Crystal; Symmetry; System; Theory; Result
Ca₂BiSb₂; Immm, orthorhombic; biaxially strained by -1.2% in the (100) plane; DFT (r2SCAN); "distance from antimony to the furthest atom in its first coordination sphere 3.392 Å; ε⊥ (normal to the (100) plane) 1.059 %"
In3GaAs3Sb; Pm; -0.75% uniaxial strain along [001]; DFT (r2SCAN); "distance from antimony to the furthest atom in its first coordination sphere 2.774 Å; mean lateral strain ε_lat 0.206 %"